formula; space group; method; atomic volume [Å3/atom]
AlSH; P-6m2; DFT-PBEsol; 11.0